Calculations on a free-standing (011) film of 7 cation layers cut from non-polar orthorhombic (Pbcn) Hf0.5Zr0.5O2 (indexed on a 4.9 × 5.7 × 5.2 Å cell, Hf and Zr in alternate planes, bare) with r2SCAN+rVV10 (remark: not checked against measurements) yield a mean bond length in cation plane 7 from the higher-E<sub>vac</sub> surface of 2.023 angstrom. With ωB97X-D3(BJ), we obtain for the product complex of the gas-phase reaction Zr(N(CH3)2)4 + cyclo[NHSiH2NHSiH2] → Zr(cyclo[NSiH2NHSiH2])(N(CH3)2)3 + HN(CH3)2 (singlet; second reactant: a molecular model of a silazane ring of two Si; surface modeled: silicon nitride) a d(H–N) for the bond formed by the reaction of 1.02 angstrom and a Mayer bond order (MBO) of the H–N bond created during the reaction of 0.93.